DFT results

At the r2SCAN+rVV10 level, In-substituted wurtzite GaN (16.7% cation-site substitution) (film orientation (0001), +3% biaxial strain, Ga40In8N48 simulation cell, one quasi-random structure) shows a mean atomic charge of Ga from Bader analysis of 1.65 e, a mean atomic charge of In from Bader analysis of 1.57 e and a mean atomic charge of N from Bader analysis of -1.64 e.

At the r2SCAN+rVV10 level, Ga-doped m-Hf0.5Zr0.5O2 (P21/c), 6.25 cat% Ga, with 1.56% compensating O vacancies (in-plane lattice fixed to the polar phase's (001) plane at -3% biaxial strain, most stable orientation of this phase, one Hf15Zr15Ga2O63 special quasirandom structure) shows a mean atomic charge of Ga from Bader analysis of 2.00 e, a mean atomic charge of Hf from Bader analysis of 2.71 e, a mean atomic charge of Zr from Bader analysis of 2.67 e and a mean atomic charge of O from Bader analysis of -1.34 e.

At the r2SCAN+rVV10 level, B-substituted wurtzite Ga0.75Sc0.25N (12.5% cation-site substitution) (fully relaxed, single Ga30Sc12B6N48 SQS) shows a mean atomic charge of Ga from Bader analysis of 1.64 e, a mean atomic charge of B from Bader analysis of 2.24 e, a mean atomic charge of Sc from Bader analysis of 1.90 e and a mean atomic charge of N from Bader analysis of -1.78 e.

According to r2SCAN+rVV10, Ga-doped tetragonal (P42/nmc) ZrO2 with Ga on 6.25% of cation sites and compensating vacancies on 1.56% of O sites (in-plane lattice fixed to the polar phase's (111) plane at -3% biaxial strain, most stable orientation of this phase, one Zr30Ga2O63 special quasirandom structure) (remark: the tetragonal cell is distorted, and is tetragonal only on average) has a mean atomic charge of Ga from Bader analysis of 2.01 e, a mean atomic charge of Zr from Bader analysis of 2.69 e and a mean atomic charge of O from Bader analysis of -1.34 e.

At the r2SCAN+rVV10 level, layered hexagonal phase of GaN with an erbium cation fraction of 8.33%, constrained to stay flat (fully relaxed, single Ga44Er4N48 SQS) shows a mean atomic charge of Ga from Bader analysis of 1.69 e, a mean atomic charge of Er from Bader analysis of 1.94 e and a mean atomic charge of N from Bader analysis of -1.71 e.

At the r2SCAN+rVV10 level, layered hexagonal GaN co-doped with 8.33 cat% Ca and 4.17 cat% Ta, held flat (fully relaxed, single Ga42Ca4Ta2N48 SQS) shows a mean atomic charge of Ga from Bader analysis of 1.69 e, a mean atomic charge of Ca from Bader analysis of 1.43 e, a mean atomic charge of Ta from Bader analysis of 2.54 e and a mean atomic charge of N from Bader analysis of -1.70 e.

At the r2SCAN+rVV10 level, Gd-substituted wurtzite Ga0.75Sc0.25N (12.5% cation-site substitution) (fully relaxed, single Ga30Sc12Gd6N48 SQS) shows a mean atomic charge of Ga from Bader analysis of 1.62 e, a mean atomic charge of Gd from Bader analysis of 1.89 e, a mean atomic charge of Sc from Bader analysis of 1.89 e and a mean atomic charge of N from Bader analysis of -1.73 e.

According to r2SCAN+rVV10, layered hexagonal (held flat) GaN with Y on 8.33% of the cation sites (clamped to the wurtzite phase's (0001) plane at +3% biaxial strain, one quasi-random Ga44Y4N48 cell) has a mean atomic charge of Ga from Bader analysis of 1.69 e, a mean atomic charge of Y from Bader analysis of 2.00 e and a mean atomic charge of N from Bader analysis of -1.71 e.

At the r2SCAN+rVV10 level, zinc and silicon co-doped zinc blende GaN, 16.7 at.% Zn and 16.7 at.% Si on the cation sublattice (fully relaxed, single Ga32Zn8Si8N48 SQS) shows a mean atomic charge of Ga from Bader analysis of 1.66 e, a mean atomic charge of Si from Bader analysis of 3.14 e, a mean atomic charge of Zn from Bader analysis of 1.11 e and a mean atomic charge of N from Bader analysis of -1.81 e.

At the r2SCAN+rVV10 level, Gd-substituted wurtzite GaN (16.7% cation-site substitution) (film orientation (0001), -3% biaxial strain, Ga40Gd8N48 simulation cell, one quasi-random structure) shows a mean atomic charge of Ga from Bader analysis of 1.65 e, a mean atomic charge of Gd from Bader analysis of 1.88 e and a mean atomic charge of N from Bader analysis of -1.68 e.

According to r2SCAN+rVV10, Sc-substituted wurtzite GaN (8.33% cation-site substitution) (film orientation (0001), -2% biaxial strain, Ga44Sc4N48 simulation cell, one quasi-random structure) has a mean atomic charge of Ga from Bader analysis of 1.67 e, a mean atomic charge of Sc from Bader analysis of 1.89 e and a mean atomic charge of N from Bader analysis of -1.68 e.

According to r2SCAN+rVV10, B3 (zinc blende) GaN with compensating vacancy fractions of 2.08% on the cation site and 2.08% on the N site (supercell of Ga47N47, σij = 0 for all components) has a mean atomic charge of Ga from Bader analysis of 1.63 e and a mean atomic charge of N from Bader analysis of -1.63 e.

According to r2SCAN+rVV10, layered hexagonal (held flat) Ga0.75Sc0.25N with B on 2.08% of the cation sites (stress-free, one quasi-random Ga35Sc12BN48 cell) has a mean atomic charge of Ga from Bader analysis of 1.68 e, a mean atomic charge of Sc from Bader analysis of 1.90 e, a mean atomic charge of B from Bader analysis of 2.25 e and a mean atomic charge of N from Bader analysis of -1.75 e.

According to r2SCAN+rVV10, rock-salt GaN co-doped with 8.33 at.% Mg and 8.33 at.% Hf (cation basis) (fully relaxed, single Ga40Mg4Hf4N48 SQS) has a mean atomic charge of Ga from Bader analysis of 1.74 e, a mean atomic charge of Hf from Bader analysis of 2.44 e, a mean atomic charge of Mg from Bader analysis of 1.72 e and a mean atomic charge of N from Bader analysis of -1.80 e.

At the r2SCAN+rVV10 level, layered hexagonal GaN co-doped with 25 cat% Ca and 25 cat% Si, held flat (fully relaxed, single Ga24Ca12Si12N48 SQS) shows a mean atomic charge of Ga from Bader analysis of 1.63 e, a mean atomic charge of Ca from Bader analysis of 1.45 e, a mean atomic charge of Si from Bader analysis of 3.09 e and a mean atomic charge of N from Bader analysis of -1.95 e.

At the r2SCAN+rVV10 level, rock salt-type Ga0.75Sc0.25N:In (12.5% of cations) (fully relaxed, single Ga30Sc12In6N48 SQS) shows a mean atomic charge of Ga from Bader analysis of 1.70 e, a mean atomic charge of Sc from Bader analysis of 1.93 e, a mean atomic charge of In from Bader analysis of 1.69 e and a mean atomic charge of N from Bader analysis of -1.75 e.